formula & functional & DOS within ~0.2 eV of E$_{F}$ [states/eV per atom] & mean Fermi velocity ⟨v$_{F}$⟩ [10⁵ m/s] \\
\hline
B2 PdAl & OFR2 & 0.315 & 10.45 \\